Q: What does mBJ give for LiGeTaO5 [No. 62] (remark: doubtful)?
A: The mean electron effective mass is 1.55 m_e.